We ran GGA-PBEsol on the (010) NiTe4V surface [No. 11] (t_film = 5.4 Å) and found that its surface energy γ is 0.6 J m⁻².

We ran GGA-PBE on Ca2CdO4Zn [No. 111] (remark: doubtful: the cell and its end members may not have kept one structure) and found that its energy of mixing ΔE_mix (reference states: ZnCd3O4 and Ca3ZnO4, both in space group P-43m) is -23.20 meV per atom.

We ran LDA on LaO3Y [No. 11] and found that its theoretical min. direct gap is 3.996 eV.

In the lab, bulk HgTe (F-43m) shows a band gap of 0.0 eV (300 K). We ran HSE06 on the (110) surface of HgTe [F-43m] (9.4 Å film) and found that its theoretical min. direct gap is 1.188 eV.

When the (110) chalcopyrite AlCuTe2 surface (t_film = 10.8 Å) is calculated with r²SCAN, the VBM depth below vacuum is 5.2 eV.

When indium on the germanium site (In_Ge) in Cd2GeO6Sn [No. 146] (site fraction 1/4) is calculated with GGA-PBEsol, the ΔE_sub is 2.3 eV.

We ran GGA-PBE on tin on the aluminum site (Sn_Al) in AlGaIn2O6 [No. 146] (site fraction 1/4) and found that its theoretical width of the largest electronic gap close to EF is 1.538 eV and its theoretical energy separation between the highest filled and lowest empty states is 0.000 eV.

When a (010) film of AlAs3GaIn (approximately 10 Å in thickness, {100}-oriented in the parent tetragonal frame, antimony in place of the outermost arsenic) is calculated with PW91, the E_vac − E_CBM is 4.1 eV.

We ran r²SCAN on SnSi2N4 [P21/m] and found that its lattice parameter a is 7.962 Å, its cell length b is 3.054 Å and its c lattice constant is 8.095 Å.

We ran GGA-PBEsol on a neutral tungsten-on-molybdenum antisite (W_Mo) in MoN3W2 [No. 187] (supercell size: 24 atoms) and found that its average outward relaxation of the first-neighbor shell around the defect is -0.016 Å and its displacement d_max of the most displaced host atom is 0.098 Å.

When titanium on the vanadium site (Ti_V) in calcite-type BO3V (site fraction 1/8) is calculated with GGA-PBE (remark: doubtful: it includes the strain energy of another functional's geometry), the ΔE_sub is -1.6 eV.

Experiment gives Nb2O5 (phase not stated) an electron affinity of 4.33 eV. When the (100) R-Nb2O5 surface (t_film = 12.9 Å) is calculated with GGA-PBE, the E_vac − E_CBM is 4.2 eV.

When the (110) PdSn4 surface [No. 68] (t_film = 8.6 Å) is calculated with GGA-PBEsol, the theoretical band-gap energy is 0.0 eV.

When a sheet of NbS2 [P63/mmc] (3 layers) is calculated with PBE+D3(BJ), the average nearest-neighbor distance is 2.466 Å, the vertical height h between the lowest and highest atoms is 14.75 Å and the mean spacing of neighbouring layers is 5.802 Å.

We ran WC on the (100) BiF3 surface [No. 62] (t_film = 9.8 Å) and found that its E_vac − E_CBM is 3.1 eV.

We ran optB88-vdW on a sheet of S4SnZr [No. 10] (thickness of 2 layers) and found that its E_vac − E_CBM is 6.7 eV.